Crystal	Symmetry	Case	Functional	Result
Rb2NaMoF6	Fm-3m	(111) surface, ending in half a plane of Na over RbF3	r²SCAN+U	outer atoms move out from slab middle (Na) -0.22 Å
BaVN2(041) surface	Cmce	Ba-terminated, with a half layer of N and 2 N beneath	DFT (r2SCAN)	outer atoms move out from slab middle (Ba) -0.09 Å
Cd3ZnO4(010) surface	Pmn21	O-terminated, with CdZnO beneath	DFT (r2SCAN)	outer atoms move out from slab middle (O) -0.04 Å
LiCaSi2(001) surface	Pnma	Si-terminated, with Ca beneath	DFT (r2SCAN)	outer atoms move out from slab middle (Si) -0.04 Å
Mg4Pd3Au(01-18) surface	R-3m	Mg4Pd3Au-terminated, with Mg4Pd3Au beneath	DFT (r2SCAN)	outer atoms move out from slab middle (Mg) 0.07 Å; outer atoms move out from slab middle (Pd) -0.18 Å; outer atoms move out from slab middle (Au) -0.10 Å
Y2NiRu(100) surface	P4/mmm	terminated by a half layer of Y, with NiRu beneath	DFT (r2SCAN)	outer atoms move out from slab middle (Y) -0.23 Å
Sr6Se5S(10-1) surface	C2/m	Sr6Se5S-terminated, with Sr6Se5S beneath	r²SCAN+rVV10	outer atoms move out from slab middle (Sr) -0.06 Å; outer atoms move out from slab middle (Se) 0.04 Å; outer atoms move out from slab middle (S) -0.07 Å
CoCrF5	Immm	(010) surface, ending in F over CoCrF3	r²SCAN+U	outer atoms move out from slab middle (F) -0.01 Å
Sc4Ir7Ge6(100) surface	Im-3m	terminated by a half layer of Sc4Ir2, with Ge beneath	DFT (r2SCAN)	outer atoms move out from slab middle (Sc) -0.24 Å; outer atoms move out from slab middle (Ir) -0.14 Å
Na3La2(BO3)3(010) surface	Amm2	LaB-terminated, with O beneath	DFT (r2SCAN)	outer atoms move out from slab middle (La) -0.08 Å; outer atoms move out from slab middle (B) -0.29 Å
Na3GaF6	P21/c	(001) surface, ending in Na over F	DFT (r2SCAN)	outer atoms move out from slab middle (Na) -0.29 Å
C14H16N2O8Zn(120) surface	P-1	HO-terminated, with H beneath	r²SCAN+rVV10	outer atoms move out from slab middle (H) 0.14 Å; outer atoms move out from slab middle (O) -0.23 Å